DFT results

Task: estimate the PET-MAD-S 1.6 (machine-learned potential) result for Ga2S2Te (Cc) (-1.5% uniaxial strain along [100]).
Answer: lowest zone-center optical phonon frequency (negative if imaginary) 56.35 cm-1

Task: estimate the GGA-PBEsol result for Na2Ga2O2SSe (Pm) (+2% biaxial strain in (001), no Poisson relaxation).
Answer: lowest zone-center optical phonon frequency (negative if imaginary) 72.62 cm-1, mean clamped-ion dielectric constant 4.056 and polarization-averaged long-wavelength refractive index 2.014

Q: What does EAM (force field) give for Ti2W (C2/m)?
A: The lowest zone-center optical phonon frequency (negative if imaginary) is 75.37 cm-1.

Task: estimate the GGA-PBEsol result for AlB2N3 (P6_3mc) (-1.5% isotropic strain within the (0001) plane).
Answer: lowest zone-center optical phonon frequency (negative if imaginary) 116.2 cm-1, lattice thermal conductivity (κxx + κyy + κzz)/3 at 300 K 149.1 W m⁻¹ K⁻¹, κL perpendicular to c at 300 K 180.7 W m⁻¹ K⁻¹, c-axis phonon thermal conductivity κph at T = 300 K 86.03 W m⁻¹ K⁻¹ and average κL at 300 K (isotopically pure) 161.5 W m⁻¹ K⁻¹